DFT results

Formula & Space group & Case & Method & Remark & Result \\
\hline
free-standing GaSe monolayer with O at the Se site & - & - & HSE & such sites, shapes and spins missed their lab check & spin magnetic moment per supercell, charge state 0 0.0 μ_B; separation between the O atom and its closest neighbour, Ga, for q = 0 1.96 Å; net atomic charge of O from Bader analysis, charge state 0 -1.31 e; spin magnetic moment per supercell, charge state -1 1 μ_B; separation between the O atom and its closest neighbour, Ga, for q = -1 1.96 Å; net atomic charge of O from Bader analysis, charge state -1 -1.31 e \\
tetragonal PdTl$_{2}$ intermetallic & I4/mcm & r2SCAN-optimized geometry & LAK + Boltzmann transport with a constant relaxation time & the same calculation in r2SCAN missed its lab check on Hall coefficients for a constant mean free path; the mean Hall coefficient's sign depends on the scattering that is assumed & ordinary low-field Hall coefficient R$_{H}$ for B ∥ a at 295 K (negative for electrons) 0.246 ×10⁻¹⁰ m³/C; 295 K low-field ordinary Hall coefficient (B along c, electrons negative, holes positive) -0.921 ×10⁻¹⁰ m³/C; 295 K ordinary Hall coeff. (low field, avg. over directions, − for electrons, + for holes) -0.143 ×10⁻¹⁰ m³/C \\
Si & - & Ir$_\text{Si}$ center, charge 0, spin 1/2, about C3v symmetry, nucleus: Si with 4 Si at 2.35 to 2.36 Å, 7.62 Å from the atom with the most spin, mean of 3 alike & HSE & rough, as it's sensitive to the k-mesh; the isotropic part lacks core polarization & A$_{iso}$(²⁹Si) -5.04 MHz; b(²⁹Si) (A∥ = a + 2b) -1.08 MHz \\
non-crystalline InGaZnO$_{4}$ & - & Zn atom (bonded to 4 O; 2.96 Å from the defect) at an O vacancy holding one H (charge -1; as H on metal; the missing O was bonded to 1 Ga and 2 Zn; nearest metals Ga at 1.8 Å, Zn at 2.1 Å, In at 2.5 Å, Zn at 3.0 Å and Zn at 3.4 Å) & r²SCAN & not checked against measurements; a learned potential made the glass; metals trap two of the electrons, and in HSE06 such forms are almost never as stable as charge +1; includes a lasting rearrangement of the glass; without the cell's charged background, about 0.2 eV higher per unit of positive charge; with the core hole its sign may differ & Zn 1s BE shift (initial state only) vs. mean Zn BE of the defect-free film 0.63 eV; Zn 1s binding energy shift without final-state effects, relative to the same atom in the absence of the defect 0.73 eV \\
the reaction CCHCHCO* → CHCHC* + CO* on Rh(211) & - & - & harmonic transition-state theory on RPBE//rev-vdW-DF2 & - & log10(k$_{1}$/s⁻¹), forward step, T = 200 °C 13.0; log10(k$_{1}$/s⁻¹), forward step, T = 300 °C 13.1; log10(k$_{1}$/s⁻¹), forward step, T = 400 °C 13.1; log10 of the reverse reaction rate per site in s⁻¹ at unit coverages and 300 °C -0.3 \\
NF2 adsorbed on bare Cu(111) & - & coverage 1.14 per nm², intact & rev-vdW-DF2 & - & shortest interfacial N-Cu bond, adsorbate N to substrate Cu 1.97 Å \\
a-SiO$_{2}$ with OH:Si = 1:6 (Si$_{36}$O$_{75}$H$_{6}$ cell) & - & reaction Si-OH + H2 → Si-H + H2O of one molecule with one Si-OH bond, at one 1.62 Å bond picked for a low transition state, with the attacked Si bonded to 4 O, and the leaving O to 1 H and 1 Si at an angle of 114° to the bond, at the transition state & r2SCAN+rVV10 & the glass is a bond-switching model; the highest of 2 saddles & imaginary frequency (rest of the glass fixed) 1174 cm-1; Si···O separation of the attacked centre and the leaving atom 1.77 Å; internuclear distance r between the target silicon and the molecule's hydrogen atom that attacks it 1.72 Å; H(attacking)–H(transferred) distance 1.14 Å; distance between the leaving O and the transferred H 1.13 Å \\
H$_{2}$ adsorbed on W(110)-(2×1)-O with 0.5 ML O in threefold hollows & - & coverage 0.88 per nm², reacted: split into 2 × H (on W), 1 H-H bond opened & rev-vdW-DF2 & not checked against measurements; other products may be lower & ΔE$_{ads}$, reactive, from the gas phase (exothermic < 0) -0.90 eV \\
(110) surface of molybdenum with a 2×1 superstructure of oxygen in threefold hollows at half-monolayer coverage & - & F atom (bonded to 3 Mo of the surface) of adsorbed atomic F, at a coverage of 0.89/nm² & r2SCAN on r2SCAN+rVV10 geometries & - & Bader effective charge of fluorine in the ground state -0.71 e; Bader charge of F with the core hole (hole charge included) -0.06 e; screening electrons gained by the adsorbate with the core hole (Bader count, which overstates charge transfer) 0.35 \\
hexagonal Ru & P6$_{3}$/mmc & bound vacancy–nitrogen pair, N coordination: 3 Ru, incl. E$_{f}$(vacancy), N source: N$_{2}$ gas & PBEsol on rescaled r2SCAN geometries & not checked against measurements & energy of solution ΔE$_{sol}$ (ZPE not included) 3.34 eV; E$_{sol}$ incl. r2SCAN ZPE 3.36 eV \\
OH-terminated amorphous HfO$_{2}$ (6.7 OH nm⁻²) & - & reaction [I]* + Hf(NMe2)4 → NMe2* + [I]Hf(NMe2)3 (Hf(NMe2)4 = tetrakis(dimethylamido)hafnium) at a full inhibitor layer of iodoethane (bound by EtI → C2H5* + I*; 1.7 per nm²), surface cell area 1.19 nm², p = 10 Pa & transition-state theory on HSE06-D3(BJ)//r2SCAN+rVV10 & not checked against measurements; crowded by its periodic images; from a constrained structure, not a true saddle; one patch of a glass that a learned potential made; other bonds change too; the adsorbed product is only the whole precursor, with a bridging ligand; the constraint may raise the top; with estimated vibrations & log10 of the net rate per site in s⁻¹ at 150 °C, ignoring competing reactions -4.9; log10 of the net rate per site in s⁻¹ at 250 °C, ignoring competing reactions -5.4; log10 of the net rate per site in s⁻¹ at 350 °C, ignoring competing reactions -5.8 \\
gaseous SiHClBr2 & - & name: dibromochlorosilane & binary-encounter-Bethe (BEB) theory on Hartree-Fock orbitals with an ωB97M-V threshold & not checked against measurements & total ionisation cross section σ$_{ion}$ for 100 eV electrons 12.7 Å²; total ionisation cross section σ$_{ion}$ for 200 eV electrons 9.63 Å²; total ionisation cross section σ$_{ion}$ for 500 eV electrons 5.42 Å²; total ionisation cross section σ$_{ion}$ for 1000 eV electrons 3.23 Å² \\